crystal, space group, method, result
ordered InSb₀.₂As₀.₈, I4/mmm, DFT-PBEsol, formation energy from the elements -0.03 eV atom⁻¹
antifluorite dimagnesium germanide, -, SCAN, volume per atom 21.4 Å³/atom